Calculated properties

r2SCAN+rVV10 gives triclinic C4H22Cl3NdO10 (P-1) an occupation n_5d per Nd atom of 1.1, a VBM-referenced center of mass of the occupied Nd 5d partial DOS of -3.39 eV, an occupation n_1s per H atom of 0.5, a VBM-referenced center of mass of the occupied H 1s partial DOS of -5.82 eV, an occupation n_2p per C atom of 2.6 and a VBM-referenced center of mass of the occupied C 2p partial DOS of -4.83 eV.

r²SCAN gives tetragonal Pd3Sb4Sr2Zn (P-4m2) an occupation n_4d per Pd atom of 9.4, a centroid of the occupied Pd 4d PDOS (EF = 0) of -3.32 eV, an occupation n_3d per Zn atom of 10, a centroid of the occupied Zn 3d PDOS (EF = 0) of -7.84 eV, an occupation n_5s per Sb atom of 1.7 and a centroid of the occupied Sb 5s PDOS (EF = 0) of -9.70 eV.